Calculated properties

## Nb9Co4Ge (I4/mcm)
PBE results
largest spin moment on one atom: 0.000 μB

## lithium chromium iron oxide Li3CrFe4O8 (C2/m, No. 12)
PBE+U results
largest spin moment on one atom: 4.260 μB